With PBEsol, we obtain for orthorhombic TaNi5 (Cmmm) (-0.75% biaxial strain in the (001) plane) a mean atomic volume of 11.3 Å3/atom.
Calculations on rhombohedral In3AlO6 (R-3) with PBE0 yield a mean atomic volume of 11.8 Å3/atom.
With HSE06, we obtain for monoclinic AgZnBi (C2/m) a mean atomic volume of 22.9 Å3/atom.
Calculations on rhombohedral In3Ga2AsSb4 (R3m) (-1.5% uniaxial strain along [0001]) with HISS+SOC yield a mean atomic volume of 30.3 Å3/atom.
Calculations on tetragonal Ga4AlSb4As (I-4m2) with r2SCAN+SOC yield a mean atomic volume of 27.7 Å3/atom.
Calculations on trigonal Ca2Au2PSb (P3m1) (at 2 GPa) with PBEsol yield a mean atomic volume of 21.5 Å3/atom.
With r2SCAN+D3(BJ), we obtain for K2CaGeO4 (I-4) a mean atomic volume of 17.0 Å3/atom.
Calculations on tetragonal Ag2ZnPbS4 (I-42m) (at 3 GPa) with r2SCAN yield a mean atomic volume of 22.6 Å3/atom.
With PET-MAD-S 1.6 (machine-learned potential), we obtain for tetragonal CaPd2Zn2 (I4/mmm) a mean atomic volume of 18.7 Å3/atom.
With CHGNet 0.3.0+D3(BJ) (machine-learned potential), we obtain for orthorhombic NaSe (Cmce) (remark: doubtful: it relaxed to a cell whose proportions differ from the given one's by over 8%) a mean atomic volume of 22.3 Å3/atom.
With PBEsol, we obtain for ZrMo3CN3 (P3m1) a mean atomic volume of 10.4 Å3/atom.
With HSE06, we obtain for tetragonal Ca2InGaN2 (P4mm) (at 3 GPa) a mean atomic volume of 16.5 Å3/atom.
With r2SCAN, we obtain for tetragonal ZrTiRu (I4mm) a mean atomic volume of 17.1 Å3/atom.
Calculations on orthorhombic SnS2 (Pbcn) with PBEsol yield a mean atomic volume of 22.1 Å3/atom.
Calculations on monoclinic CsH2As (C2) with LDA yield a mean atomic volume of 20.4 Å3/atom.
With vdW-DF3-opt1, we obtain for Ba2AgAs (R-3m) a mean atomic volume of 38.1 Å3/atom.